First-principles data

PBE0 predicts that a Si atom occupying a P lattice site (site 2 of 3) in Al4P3Sb [#1] (1 in 12) (remark: doubtful) has a net spin magnetisation per cell of 0.000 μ_B and a maximum local spin moment of 0.000 μ_B.
r2SCAN predicts that a neutral vacancy on the Mg sublattice in chalcopyrite magnesium silicon nitride (32-atom cell) has a net spin magnetisation per cell of 2 μ_B and a maximum local spin moment of 0.339 μ_B.
r2SCAN predicts that a neutral vacancy on the Ga sublattice (site 1 of 2) in defect chalcopyrite cadmium gallium selenide (35-atom cell) has a net spin magnetisation per cell of 1 μ_B and a maximum local spin moment of 0.128 μ_B.
LDA predicts that a neutral Cl vacancy in a sheet of AlCl3 (32-atom cell) has a net spin magnetisation per cell of 1 μ_B and a maximum local spin moment of 0.317 μ_B.
PBE gives a Sb atom occupying a Ge lattice site in zinc germanium nitride (ZnGeN2) [#156] (1 in 9) (remark: doubtful) a net spin magnetisation per cell of 0.102 μ_B and a maximum local spin moment of 0.011 μ_B.
PBEsol predicts that a neutral interstitial H atom in Ge5Si3 [#156] (32-atom cell) (remark: doubtful) has a net spin magnetisation per cell of 0.081 μ_B and a maximum local spin moment of 0.003 μ_B.
PBE predicts that a Ge atom occupying a P lattice site (next to 1 Al and 3 In) in InAlPAs [#160] (1 in 8) (remark: doubtful: the moment doesn't fit the electron count, so bands are partly filled on this k-mesh) has a net spin magnetisation per cell of 0.527 μ_B and a maximum local spin moment of 0.046 μ_B.
PBEsol gives a neutral vacancy on the Ga sublattice (site 4 of 4) in Ga2AlN3 [#156] (48-atom cell) (remark: doubtful: the moment doesn't fit the electron count, so bands are partly filled on this k-mesh) a net spin magnetisation per cell of 1.562 μ_B and a maximum local spin moment of 0.364 μ_B.
rVV10 gives a C atom occupying a N lattice site in germanium nitride (Ge3N4) [#220] (1 in 16) a net spin magnetisation per cell of 0.999 μ_B and a maximum local spin moment of 0.373 μ_B.
HSE06 gives a Sb atom occupying a Ge lattice site in Ge3Si3N8 [#174] (16.7% Sb) (remark: doubtful) a net spin magnetisation per cell of 0.000 μ_B and a maximum local spin moment of 0.000 μ_B.
r2SCAN gives a Ge atom occupying a B lattice site (site 2 of 2) in Al2BAs3 [#156] (1 in 6) (remark: doubtful) a net spin magnetisation per cell of 0.368 μ_B and a maximum local spin moment of 0.043 μ_B.
PBEsol predicts that the neutral vacancy in c-silicon (32-atom cell) (remark: doubtful: the moment doesn't fit the electron count, so bands are partly filled on this k-mesh) has a net spin magnetisation per cell of 0.666 μ_B and a maximum local spin moment of 0.038 μ_B.
r²SCAN+rVV10 gives a neutral Ge vacancy (site 1 of 2) in HfZrGe2O8 [I-4] (24-atom cell) a net spin magnetisation per cell of 4 μ_B and a maximum local spin moment of 0.761 μ_B.
PBEsol predicts that a Ga atom occupying a Si lattice site (site 1 of 2) in GeSi3O8 [#5] (1 in 6) has a net spin magnetisation per cell of 1 μ_B and a maximum local spin moment of 0.138 μ_B.
rev-vdW-DF2 predicts that a neutral vacancy on the Hg sublattice in HgZnSSe [#160] (28-atom cell) has a net spin magnetisation per cell of 0.001 μ_B and a maximum local spin moment of 0.000 μ_B.
RPBE+D3 predicts that a neutral vacancy on the Ge sublattice (site 1 of 2) in GeSi2N4 [#6] (42-atom cell) (remark: doubtful: the moment doesn't fit the electron count, so bands are partly filled on this k-mesh) has a net spin magnetisation per cell of 3.84 μ_B and a maximum local spin moment of 0.726 μ_B.